Computed values

Crystal & Space group & Method & Result \\
\hline
Ba$_{2}$Bi$_{3}$ & Immm & r2SCAN meta-GGA & modulus of rigidity (G) 17 GPa; elastic modulus 44 GPa \\
ZnMnSi2O6 & C2/c & HSE06, on the structure from r2SCAN & high-frequency dielectric constant ε$_{∞}$ 3.04 \\
(111)-oriented Li$_{2}$Sm$_{2}$Si$_{3}$ surface & Cmcm & r2SCAN meta-GGA & E$_{surf}$ 1.16 J/m2 \\
Li2Pd2Ge & R-3m & r2SCAN meta-GGA & density 7.19 g/cm3; energy relative to the most stable decomposition products 21 meV per atom \\
(211)-oriented Fe$_{6}$BC surface & Pmc2$_{1}$ & r2SCAN meta-GGA & E$_{surf}$ 2.46 J/m2 \\
gamma-germanium nitride & - & r2SCAN+rVV10 & calculated smallest direct gap 2.70 eV \\
Y2Ni2Sn & Immm & r2SCAN+rVV10 & degree of current spin polarization (negative when minority-spin dominated) 0.00 %; √⟨v_F²⟩ 3.79 10⁵ m/s; lowest plasma frequency ω$_{p}$ along any direction 2.85 eV; resistivity scaling figure of merit ρ$_{0}$ × λ 16.0 10⁻¹⁶ Ω m²; (ρλ)_min (best transport axis) 13.8 10⁻¹⁶ Ω m²; ρ × λ (worst-case axis) 23.2 10⁻¹⁶ Ω m² \\
Zn$_{2}$Si$_{2}$SbAs$_{3}$ & C2 & strained cells' levels (r2SCAN, without spin-orbit coupling) & deformation potential constant E$_{1}$ for electrons 2.4 eV \\
Pb2Bi2Te4Se & P-3m1 & AMSET without the carriers' screening of phonons (r2SCAN's bands fitted to HSE06's, with spin-orbit coupling) & ratio of POP to total scattering rate for electrons in the pristine crystal at T = 600 K 92 %; AMSET n-type PF_best/PF_worst at 600 K and the optimal doping for the best axis 1.5; n-type PF_max at 600 K (AMSET, best axis) 31.5 μW/(cm K²); AMSET n-type conductivity at 600 K for n = 10¹⁹ cm⁻³ 119 S/cm; μ$_{e}$ (n = 10¹⁹ cm⁻³, 600 K, AMSET) 67 cm² V⁻¹ s⁻¹ \\
ZrWO$_{4}$ & I4$_{1}$/amd & r2SCAN meta-GGA & density 8.92 g/cm3; energy relative to the most stable decomposition products 205 meV per atom; cohesive energy of the solid 6.89 eV/atom \\
NiAs-type palladium antimonide & - & Eliashberg theory (on r2SCAN's linear response, with PBEsol's spin-orbit correction) & linear specific heat coefficient γ$_{el}$ (r2SCAN, incl. any SOC correction) 3.16 mJ/(mol K²); anisotropic Eliashberg Tc with the r2SCAN functional (incl. SOC correction, if any) 1.3 K; r2SCAN e-ph coupling parameter λ (incl. SOC correction, if any) 0.55; T$_{c}$ (iso. Eliashberg, r2SCAN, incl. any SOC correction) 1.1 K; r2SCAN London penetration depth λ$_{L}$ in the clean limit, including any SOC correction 37 nm; clean-limit coherence length (r2SCAN, with any SOC correction) 734 nm \\
MgMnO4 & Cmcm & r2SCAN meta-GGA & density 3.33 g/cm3; energy relative to the most stable decomposition products 152 meV per atom; cohesive energy of the solid 4.62 eV/atom; electronic density of states at the Fermi level N(E$_{F}$) 0.50 per eV per atom \\